formula  symmetry  system  theory  remark  result
SrAg2BiP  I4mm, tetragonal  -  GGA-PBEsol  -  density of states within about 0.2 eV of the Fermi level 0.431 states/eV per atom
IrPt2  Immm  -  LDA (VWN)  -  density of states within about 0.2 eV of the Fermi level 1.731 states/eV per atom; mean Fermi velocity 3.574 10⁵ m/s
Hf2ZrNb2N5  Immm, orthorhombic  (001)-plane biaxial strain: +1.5%  GGA-PBEsol  doubtful: the k-mesh, or the interpolation on it, may be too coarse  density of states within about 0.2 eV of the Fermi level 0.461 states/eV per atom
η-Cu2In  -  constrained to the Ni2In lattice  revPBE  -  density of states within about 0.2 eV of the Fermi level 0.188 states/eV per atom
TaRe2S5Se  -  atomically thin sheet, in-plane uniaxial ε = +2.4%, ⊥ shortest lattice translation  r²SCAN  doubtful: the average over energy may be far from the value at the Fermi level itself, and can even change the other way  density of states within about 0.2 eV of the Fermi level 0.348 states/eV per atom
VSnSe4  -  atomically thin sheet  GGA-PBE  -  density of states within about 0.2 eV of the Fermi level 0.476 states/eV per atom
MnFeCo3Ni3  P4mm, tetragonal  +3% [001] uniaxial strain  GGA-PBEsol  -  density of states within about 0.2 eV of the Fermi level 1.248 states/eV per atom; spin polarisation near the Fermi level -5.00 %; largest spin moment on one atom 2.655 μB; energy relative to the unstrained cell 4.732 meV/atom; uniaxial stress, positive in tension 4.566 GPa
ZrSeTe  P63mc  on the lattice of MoSeTe  DFT-LDA  -  density of states within about 0.2 eV of the Fermi level 0.890 states/eV per atom
antiperovskite Gd3AlC  -  -  r²SCAN  -  density of states within about 0.2 eV of the Fermi level 0.409 states/eV per atom; spin polarisation near the Fermi level -18.52 %; largest spin moment on one atom 6.828 μB
Hf2TiCN2  Imm2, orthorhombic  (001)-plane biaxial strain: +2.25%  r²SCAN  -  density of states within about 0.2 eV of the Fermi level 0.318 states/eV per atom; mean in-plane stress, positive in tension 12.41 GPa
Sn4C3Ge  P3m1, trigonal  +1.5% [0001] uniaxial strain  r²SCAN+rVV10  -  density of states within about 0.2 eV of the Fermi level 0.259 states/eV per atom
CoPtSi2  P21  -1% biaxial strain in the (001) plane  GGA-PBE  -  density of states within about 0.2 eV of the Fermi level 0.396 states/eV per atom; energy relative to the unstrained cell 0.922 meV/atom; mean in-plane stress, positive in tension -1.237 GPa
HgZn2PSb  P4mm, tetragonal  -  DFT-LDA  doubtful: it relaxed to a cell whose proportions differ from the given one's by over 8%  density of states within about 0.2 eV of the Fermi level 0.259 states/eV per atom
Nb2W3  Fmmm  -  LAK  -  density of states within about 0.2 eV of the Fermi level 0.514 states/eV per atom
GdScFe4  F-43m, cubic  -  GGA-PBEsol  -  density of states within about 0.2 eV of the Fermi level 0.989 states/eV per atom; spin polarisation near the Fermi level -5.34 %; largest spin moment on one atom 6.646 μB
Mn5FeSn2  Amm2, orthorhombic  at p = 10 GPa  GGA-PBEsol  -  density of states within about 0.2 eV of the Fermi level 0.759 states/eV per atom; spin polarisation near the Fermi level 28.36 %; largest spin moment on one atom 1.549 μB
Sr2HfTaO6  P4/mmm, tetragonal  -  GGA-PBEsol  -  density of states within about 0.2 eV of the Fermi level 0.204 states/eV per atom
Cu2TlSe2  I4/mmm  -1.2% biaxial strain in the (100) plane  PW91  -  density of states within about 0.2 eV of the Fermi level 0.465 states/eV per atom
PdCu5  C2/m, monoclinic  -  GGA-PBEsol  -  density of states within about 0.2 eV of the Fermi level 0.309 states/eV per atom
BaPbO2S  P4/mmm  -  revTPSS  doubtful  density of states within about 0.2 eV of the Fermi level 0.256 states/eV per atom
LaCu2Sn2  P4/nmm  +4.5% uniaxial strain along [001]  LAK  doubtful: the k-mesh, or the interpolation on it, may be too coarse  density of states within about 0.2 eV of the Fermi level 0.341 states/eV per atom
AlB2-type tantalum diboride  -  -  DFT-LDA  -  density of states within about 0.2 eV of the Fermi level 0.310 states/eV per atom; mean Fermi velocity 9.195 10⁵ m/s
Li2OsFeN6  R-3, rhombohedral  at p = 16 GPa  optB86b-vdW  -  density of states within about 0.2 eV of the Fermi level 0.582 states/eV per atom; largest spin moment on one atom 0.000 μB
Ta (elemental tantalum)  Im-3m, cubic  (001)-plane biaxial strain: -1%  GGA-PBE  -  density of states within about 0.2 eV of the Fermi level 1.341 states/eV per atom; mean Fermi velocity 5.911 10⁵ m/s; energy relative to the unstrained cell 2.706 meV/atom; mean in-plane stress, positive in tension -2.601 GPa
purple plague (AuAl2)  Fm-3m  -  GGA-PBE  -  density of states within about 0.2 eV of the Fermi level 0.306 states/eV per atom; mean Fermi velocity 10.95 10⁵ m/s
zinc-blende NbN  F-43m  -  WC  -  density of states within about 0.2 eV of the Fermi level 0.692 states/eV per atom; mean Fermi velocity 3.732 10⁵ m/s
HfZrTa2Si4  Pm  -  GGA-PBE  -  density of states within about 0.2 eV of the Fermi level 0.412 states/eV per atom
Fe2S3  R-3c  +3% uniaxial strain along [0001]  GGA-PBE  doubtful  density of states within about 0.2 eV of the Fermi level 0.679 states/eV per atom
LuMn2Si2  I4/mmm, tetragonal  -  WC  -  density of states within about 0.2 eV of the Fermi level 0.569 states/eV per atom; spin polarisation near the Fermi level -4.93 %; largest spin moment on one atom 1.883 μB
HfNiSi2  Pmma  at 12 GPa  BLYP  -  density of states within about 0.2 eV of the Fermi level 0.485 states/eV per atom
In2Al5  R-3m, rhombohedral  +2.4% [11-20] uniaxial strain  GGA-PBE  -  density of states within about 0.2 eV of the Fermi level 0.459 states/eV per atom; energy relative to the unstrained cell 0.276 meV/atom; uniaxial stress, positive in tension 1.141 GPa
RbLaMnO3  Imm2, orthorhombic  at p = 2 GPa  GGA-PBE  -  density of states within about 0.2 eV of the Fermi level 0.169 states/eV per atom; spin polarisation near the Fermi level -12.90 %; largest spin moment on one atom 3.237 μB